Computed values

crystal; symmetry; system; method; remark; result
tungsten carbide (WC); #187; (0001) cleavage, WC-type structure, with a stepped cut in a cell of 5.82 × 5.82 Å at 60°; PBEsol on rescaled r²SCAN geometries; not checked against measurements; relaxed W_sep (two-surface total, lowest-energy r2SCAN geometry found) 7.97 J m-2
niobium carbide (NbC); #225; (110) cleavage, stepped cleavage surface, 4.48 Å × 6.34 Å surface cell; RPBE on rescaled r²SCAN geometries; "not checked against measurements; may be of another magnetic state; may depend on the slab's thickness"; relaxed W_sep (two-surface total, lowest-energy r2SCAN geometry found) 3.89 J m-2
silicon (Si); #227; (311) cleavage, separated into stepped faces in a 7.69 Å by 13.33 Å, 73° simulation cell; HSE06 on r²SCAN geometries; not checked against measurements; relaxed W_sep (two-surface total, lowest-energy r2SCAN geometry found) 3.00 J m-2
Ru; P63/mmc; cleavage on the (10-10) plane, cut between atomic planes 1.56 Å apart; r²SCAN; "not checked against measurements; r2SCAN probably overstates the clean faces' magnetism"; "work of cleavage into two relaxed (1×1) surfaces 6.32 J m-2; sum of the unrelaxed surface energies of the two cleavage faces (γ_1 + γ_2) 6.51 J m-2; σ_max of the rigid traction–separation curve 44.2 GPa; displacement jump at peak traction 0.56 angstrom; ideal work of separation per severed bond (no relaxation) 0.78 eV"